{"compound": "CaAg2P", "space_group": "Cm", "method": "PET-OMat-S (machine-learned potential)", "volume [Å^3/atom]": 22.8}
{"compound": "MoIn4", "space_group": "Im-3m", "method": "PBEsol", "density of states within about 0.2 eV of the Fermi energy [states/eV per atom]": 0.092, "G_Hill [GPa]": 52.95, "Young's modulus (Voigt–Reuss–Hill average) [GPa]": 129.8, "elastic constant C11 [GPa]": 137.7, "elastic constant C12 [GPa]": 49.17, "elastic constant C44 [GPa]": 59.68}
{"compound": "LaNaOS", "space_group": "P4/nmm", "method": "HSE06", "lowest q = 0 optical phonon frequency ν_opt (minus sign if imaginary) [cm^-1]": 46.35}
{"compound": "In2AlGaS4", "space_group": "I-42m", "method": "LDA", "density of states within about 0.2 eV of the Fermi energy [states/eV per atom]": 0.081}
{"compound": "SrIn2", "space_group": "Imma", "method": "PBEsol", "density of states within about 0.4 eV of the Fermi energy [states/eV per atom]": 0.411, "ρ_0λ averaged over transport directions [10⁻¹⁶ Ω m²]": 29.62}
{"compound": "MgZn2S3", "space_group": "Pmn2_1", "method": "r2SCAN", "lowest q = 0 optical phonon frequency ν_opt (minus sign if imaginary) [cm^-1]": 57.24, "lattice thermal conductivity (κ_xx + κ_yy + κ_zz)/3 at 300 K [W m⁻¹ K⁻¹]": 14.89, "orientation-averaged phonon thermal conductivity at 300 K for isotopically pure material [W m⁻¹ K⁻¹]": 15.51}
{"compound": "antifluorite K2Te", "system": "[001] axis strained uniaxially by +1.5%", "method": "HSE06", "mass per unit volume [g/cm3]": 2.465, "mean NN distance [Å]": 3.558, "shortest center-to-vertex distance in the K coordination polyhedron [Å]": 3.558, "longest K–neighbour distance in the first coordination sphere [Å]": 3.558, "strain averaged over the two transverse directions [%]": -0.399, "experiment": "unstrained K2Te (fluorite, Fm-3m): density 2.52 g/cm³ (pycnometric)"}
{"compound": "ZrHfN2", "space_group": "P-6m2", "method": "r2SCAN", "remark": "doubtful: it includes the strain energy of another functional's geometry", "formation energy per atom [eV per atom]": -1.89}
{"compound": "ZrVBi", "space_group": "I4/mmm", "method": "PBEsol+DMFT", "computed energy gap [eV]": 0.00}
{"compound": "ZnHgS2", "space_group": "I-42d", "method": "HSE06", "volume [Å^3/atom]": 22.7}
{"compound": "Ba2Mg3Si", "space_group": "R-3m", "method": "LDA", "density of states within about 0.2 eV of the Fermi energy [states/eV per atom]": 0.639}
{"compound": "Be3Cd2STe4", "space_group": "Cm", "method": "PBEsol+D3(BJ)", "electron band mass [m_e]": 0.19}
{"compound": "B5N3PAs", "space_group": "Imm2", "system": "at 2 gigapascals", "method": "r2SCAN", "volume [Å^3/atom]": 8.3}
{"compound": "SrAg2Cu", "space_group": "R3m", "method": "MACE-MPA-0 (machine-learned potential)", "remark": "without LO-TO splitting", "highest optical phonon frequency at Γ [cm^-1]": 158}
{"compound": "TaNb2AsP2", "space_group": "Imm2", "method": "r2SCAN", "remark": "without LO-TO splitting", "highest optical phonon frequency at Γ [cm^-1]": 391}
{"compound": "Be2Zn4S2Te3Se", "space_group": "C2", "method": "r2SCAN+D3(BJ)", "electron band mass [m_e]": 0.21}